DFT results

formula & space group & case & method & remark & result \\
\hline
amorphous HfO2 with 6.7 OH per nm² & - & F atom (in C5HF6O2; bonded to C; one of 6 alike) of reacted hexafluoroacetylacetone (enol) (split into C5HF6O2 (on Hf) and H (on O)), coverage 0.84 per nm² & HSE06 ΔSCF on r²SCAN+rVV10 geometries & its lab check passed, but had no case like this; one small patch, and a learned potential made the glass; other products may be lower & F 1s XPS binding energy referred to the vacuum level of the surface before adsorption and calibrated to a single measured peak 692.81 eV \\
aqueous Si-O scission with HF as the etching species (Si(OSiH$_{3}$)F$_{2}$-OSiH$_{3}$ cluster for SiO$_{2}$) & - & microsolvated by 3 extra waters, 1 mol/L etchant, associative route & PBE0-D3(BJ)/SMD//B3LYP-D4 & this method missed its lab check; the change with temperature is unreliable & log10 k (Eyring, per bond, k in s⁻¹, 80 °C, 1 M etchant) 4.0 \\
gas-phase reaction SiH3(NHEt) → SiH3(NH2) + C2H4 & - & - & CCSD(T)//PBE0-D3(BJ) & not checked against measurements & single-step barrier height in enthalpy at 298 K 297.0 kJ mol⁻¹ \\
fluorine interstitial (F_i) in amorphous In-Zn oxide with In:Zn = 1:3 & - & at a site where it rests at charge -1 as a fluoride ion, with F bonded to In at 2.27 Å, Zn at 2.31 Å, Zn at 2.34 Å, In at 2.39 Å, Fermi level at the conduction band minimum, against ½F2 & HSE06 (relaxed in HSE06) & a learned potential made the glass; not checked against measurements; one site in one model & energy of formation for charge state -1 -2.58 eV \\
wurtzite AlN & P63mc & Si on N's site, charge 0, spin 1/2, about C1 symmetry, nucleus: Al with 3 N at 1.86 to 1.89 Å and 1 Si at 2.27 Å, 2.27 Å from the atom with the most spin & PBEsol on HSE06 geometries & the isotropic part lacks core polarization & ²⁷Al Fermi contact coupling A$_{iso}$ 90.8 MHz; ²⁷Al dipolar hyperfine coupling b (A$_{∥}$ = a$_{iso}$ + 2b) 16.1 MHz \\
CuAu-I ordered InGaAs2 & P-4m2 & Zr on Ga's site, In and Ga in alternate (001) planes (the real alloy is mostly random), charge +1 & r²SCAN & - & q$_{Bader}$(As) averaged over 4 atoms 2.6 Å from the defect center -0.94 e; q$_{Bader}$(In) averaged over 8 atoms 4.2 Å from the defect center 0.71 e; q$_{Bader}$(Ga) averaged over 3 atoms 4.2 Å from the defect center 0.68 e \\
polar orthorhombic (Pca21) ZrO2 with Gd on 6.25% of the cation sites and compensating vacancies on 1.56% of the O sites & - & (001) film at 0% biaxial strain, one quasi-random Zr30Gd2O63 cell, uniform polarization reversal with oxygen crossing the cation planes, through Pbcm & r²SCAN & not checked against measurements & polarization reversal barrier 160.6 meV per formula unit; end-point energy difference of the switching path (final minus initial) at fixed dopant arrangement 15.6 meV per formula unit; P$_{s}$ along c (ΔP/2) 68.8 μC/cm² \\
amorphous InGaZnO4 & - & In atom (bonded to 5 O; to 6 O without the defect; 2.43 Å from the defect) at an O vacancy holding one H (charge +1; as H on metal; the missing O was bonded to 3 In and 1 Zn; nearest metals Zn at 1.9 Å, In at 2.0 Å, In at 2.4 Å, In at 2.4 Å and Ga at 3.5 Å) & LAK on r²SCAN geometries & such values missed their lab check, which had only other elements; a learned potential made the glass & indium-115 quadrupolar coupling C_Q -194 MHz \\